Simulation summary

## Co [Fm-3m], kink in the A step (close-packed, with a square microfacet) on the (111) surface, unreconstructed, from the vicinal (9 7 13) surface with kinks 6.1 Å apart and terraces 8.2 Å wide
DFT (PBEsol) results
E$_{kink}$(unrelaxed) − E$_{kink}$(relaxed): 31 meV
total coordination deficit per kink relative to the straight step (r$_{cut}$ = 2.94 Å): 1

## Ir [Fm$\bar{3}$m, No. 225], kink in the close-packed A ledge with a square microfacet on the (111) surface plane, unreconstructed, from the vicinal (9 7 13) surface with kinks 6.8 Å apart and terraces 9.1 Å wide
DFT (PBEsol) results
E$_{kink}$(unrelaxed) − E$_{kink}$(relaxed): 98 meV
total coordination deficit per kink relative to the straight step (r$_{cut}$ = 3.25 Å): 1